{"formula": "thallium hexachloroosmate", "sg": "#139", "xc": "r²SCAN+rVV10", "energy of formation [eV/atom]": -1.00}
{"formula": "K₅Cu₄O₇(O₂)", "sg": "#1", "xc": "r2SCAN", "remark": "the magnetic order is undecided", "largest atomic moment [μB]": 0.42, "magnetisation [T]": 0.04, "size of the spin polarisation at Fermi level [%]": 98, "lead of parallel spins over the best other order [meV per magnetic atom]": 0.0}
{"formula": "ordered Cs₀.₅Li₀.₅Cl", "sg": "#129", "xc": "r²SCAN+rVV10", "volume [Å³/atom]": 27.7}
{"formula": "ScTi₃S₆", "sg": "#1", "xc": "r2SCAN", "remark": "the magnetic order is undecided", "largest atomic moment [μB]": 0.57, "magnetisation [T]": 0.00, "size of the spin polarisation at Fermi level [%]": 0.0, "lead of parallel spins over the best other order [meV per magnetic atom]": -3}
{"formula": "Pd₃Te₂", "sg": "#63", "xc": "r2SCAN", "bulk modulus [GPa]": 115}
{"formula": "Lu2YH4", "sg": "R-3m", "xc": "r2SCAN", "volume [Å³/atom]": 13.9}
{"formula": "Mn₄Pd₉O₂₆", "sg": "#58", "xc": "r²SCAN+U", "largest atomic moment [μB]": 2.55, "magnetisation [T]": 0.00, "lead of parallel spins over the best other order [meV per magnetic atom]": -2}
{"formula": "LiBa₄W₂N₇", "sg": "#13", "xc": "r²SCAN+rVV10", "shear modulus [GPa]": 35, "Young's modulus [GPa]": 91}